First-principles data

At the DFT-r2SCAN level, Au4GeO4 [P42/n] shows a mh* (harmonic average over directions) of 1.327 m_e, a VRH shear modulus G of 11.28 GPa, a VRH Young's modulus of 32.40 GPa, an elastic stiffness constant C11 of 93.42 GPa, an elastic stiffness constant C12 of 72.10 GPa and an elastic stiffness constant C13 of 84.09 GPa.
According to DFT-r2SCAN, NiSiO₃ [C2/c, monoclinic] (remark: doubtful) has a mh* (harmonic average over directions) of 2.008 m_e.
At the DFT-r2SCAN level, Al₂Ga₂NP₃ [R3m, rhombohedral] shows a mh* (harmonic average over directions) of 0.283 m_e.
According to DFT-r2SCAN, Tl₂MgSiTe₄ [I4̄2m, tetragonal] has a mh* (harmonic average over directions) of 0.541 m_e.
According to r²SCAN+D3(BJ), a sheet of La2SeF2Cl2 [R-3m] (2 layers) has a mh* (harmonic average over directions) of 0.653 m_e.
At the rVV10 level, a 2D form of ordered BiSbS₁.₅Te₁.₅ [P2/m, monoclinic] (number of layers: 1) (remark: doubtful: the gap is so narrow that the bands may be inverted) shows a mh* (harmonic average over directions) of 0.221 m_e.
According to DFT-PBEsol, Ba3SrPo4 [Pm-3m] has a mh* (harmonic average over directions) of 0.267 m_e, a VRH shear modulus G of 16.46 GPa, a VRH Young's modulus of 41.63 GPa, a maximum phonon frequency at Γ (simulation cell) of 98.11 cm⁻¹, a ΔH_mix relative to BaPo (Fm3̄m) and SrPo (Fm3̄m) of 12.65 meV/atom and a Poisson's ratio (Voigt–Reuss–Hill average) of 0.264.
According to mTASK, ZrHf₂N₄ [Cmcm, orthorhombic] has a mh* (harmonic average over directions) of 0.715 m_e.
According to revTPSS, a sheet of beta-TeI [C2/m] (1 layer) has a mh* (harmonic average over directions) of 0.611 m_e.
At the WC level, AlAgSiTe₄ [I4̄, tetragonal] (remark: doubtful) shows a mh* (harmonic average over directions) of 0.281 m_e.
According to SCAN, Bi₃TaLi₁₂O₁₆ [R3m, rhombohedral] (remark: doubtful) has a mh* (harmonic average over directions) of 2.737 m_e.
According to DFT-PBEsol, ordered Na₂Cd₀.₅Hg₀.₅SnSe₄ [P4̄2m, tetragonal] has a mh* (harmonic average over directions) of 0.652 m_e and a ΔH_mix relative to Na₂HgSnSe₄ (I4̄2m) and Na₂CdSnSe₄ (I4̄2m) of 0.049 meV/atom.